Calculated properties

At the PBEsol level, γ-CuTi shows a calculated density of 6.690 g cm⁻³, an average nearest-neighbor distance ⟨dNN⟩ of 2.566 Å, a lattice parameter a of 3.077 Å, a lattice parameter c of 5.843 Å and a shortest Cu nearest-neighbor distance of 2.524 Å. Experimentally, it has a = 3.12, c = 5.9 Å (γ, B11). Experimentally, CuTi (amorphous) has a density of 6.25 g/cm³.